* slab model of the monoclinic ZrO2 (011) surface (P21/c, free-standing, 5 cation layers), bare: r2SCAN+rVV10 (remark: not checked against measurements; the k-mesh can miss a band edge) depth of the valence band maximum below the higher of the two surface vacuum levels 6.45 eV, ionisation energy on the lower-vacuum-level side 6.06 eV, electron affinity of the surface with the higher vacuum level 2.47 eV, electron affinity (E_vac − E_C), lower-E_vac surface 2.09 eV, calculated bandgap (counting any surface states) 3.98 eV
* freestanding HfO2 membrane with (010) faces and 6 cation layers, derived from the centrosymmetric Pbcn polymorph, indexed on a 4.9 × 5.7 × 5.2 Å cell, bare: r2SCAN+rVV10 (remark: the same calculation in HSE06 missed its lab check; the k-mesh can miss a band edge) IE from the bulk valence band edge (two-face mean) 7.83 eV
* a free-standing (110) film of 6 cation layers cut from monoclinic (P21/c) Hf0.5Zr0.5O2, Hf and Zr in alternate planes, bare: one-shot HSE06 on r2SCAN+rVV10 orbitals and geometries (remark: not checked against measurements; the k-mesh can miss a band edge) energy from the valence band maximum to the vacuum level (average of both surfaces) 6.75 eV, electron affinity E_vac − E_C (avg. of both sides) 1.47 eV, calculated bandgap (counting any surface states) 5.28 eV